- Li3PO4 (I-42m): RPA@r²SCAN formation enthalpy -2.59 eV/atom [experimental value: Li3PO4 (phase not stated): formation enthalpy -2095.8 kJ/mol (298.15 K)]